PET-OMat-S (machine-learned potential) gives CoIr (R-3m) an energy of formation of 0.07 eV/atom.
PBEsol gives Pt at the Pd position (PtPd) (12-fold site) in AgPd₅Se (P4/mmm) (sublattice concentration 1/20) a substitution energy of 0.15 eV.
PBEsol gives Ba₃GeO (I4/mcm) a volume of 30.0 Å³/atom.
r2SCAN predicts that a neutral He interstitial in Ta4NiAl (P4/mcc) (24-atom cell) has a density of states within about 0.4 eV of the Fermi level of 0.652 states/eV per atom.
LDA gives Sc at the Ti position (ScTi) in NbTi₂Si₂ (P4/mbm) (sublattice concentration 1/12) (remark: doubtful: it includes the strain energy of another functional's geometry) a substitution energy of 0.39 eV.
PBEsol gives the BiCaO₂Cl(0 1 0) surface (P2₁/m) (d_slab = 10.2 Å) a theoretical smallest direct gap of 3.163 eV.
HSE06 predicts that the Ir₅VNb₄(1 0 1) surface (P4/mmm) (d_slab = 11.2 Å) has a theoretical band gap of 0.00 eV.
vdW-DF3-opt2 gives Ag substituting for Cu in Rh3Cu (I4/mmm) (10% Ag) a density of states within about 0.4 eV of the Fermi level of 1.490 states/eV per atom.
HSE06+D3(BJ) gives IrLi₂I₃Br₃ (P1) (remark: doubtful: a missing or small moment may come from starting with too little spin, or none) a theoretical band gap of 0.00 eV.
HSE06+D3(BJ) predicts that a neutral S antisite on the In site (SIn) (site 3 of 4) in ordered In₀.₅Ga₀.₅S₀.₁₂₅Se₀.₈₇₅ (Cm) (vs. pure elements, 48 atoms/cell) (remark: doubtful: it includes the strain energy of another functional's geometry) has a defect formation energy of 2.39 eV.
r2SCAN predicts that the (100) surface of TiSiC2 (P-4m2) (7.9 Å film) has a mean distance to the nearest neighbour of 1.897 Å, a distance between the film's outermost nuclei of 6.529 Å and a shortest distance between two atoms of 1.808 Å.
r2SCAN+rVV10 predicts that a neutral Mo vacancy in a sheet of CoTeMoO6 (36-atom cell) (remark: not the ground state; doubtful) has an ionization energy of 6.03 eV.